{"formula": "Fe2AgAl3", "sg": "P4/mmm", "xc": "DFT-LDA", "D(E) averaged from about 0.4 eV below to about 0.4 eV above EF [states/eV per atom]": 0.842, "spin polarisation near the Fermi level [%]": -23.16, "highest spin moment of any atom [Bohr magnetons]": 0.321}
{"formula": "Zr2Co", "sg": "I4/mcm", "xc": "DFT-LDA", "D(E) averaged from about 0.4 eV below to about 0.4 eV above EF [states/eV per atom]": 1.135}